With r²SCAN, we obtain for Sr3Al2N4 in Pnna a shear modulus of 49.4 GPa, a Young's modulus of 126 GPa, a Poisson ratio of 0.28, a density of 4.39 g/cm³, a hydrostatic bulk modulus of 93.1 GPa and a universal anisotropy index of 0.53. In the lab, Sr3Al2N4 (orthorhombic) shows a density of 4.38 g/cm³ (single crystal, calculated from lattice parameters). Calculations on HfTiP in P-62m with r²SCAN yield a shear modulus of 104 GPa, a Young's modulus of 260 GPa, a Poisson ratio of 0.24, a density of 8.91 g/cm³, a hydrostatic bulk modulus of 169 GPa and a universal anisotropy index of 0.10. With r²SCAN, we obtain for orthorhombic Ba2AuZn in Amm2, No. 38 a shear modulus of 6.8 GPa, a Young's modulus of 18.7 GPa, a Poisson ratio of 0.37, a density of 6.45 g/cm³, a hydrostatic bulk modulus of 22.3 GPa and a universal anisotropy index of 0.95. With r²SCAN, we obtain for LuRhO3 perovskite a shear modulus of 76.8 GPa, a Young's modulus of 206 GPa, a Poisson ratio of 0.34, a density of 9.79 g/cm³, a hydrostatic bulk modulus of 204 GPa and a universal anisotropy index of 0.99.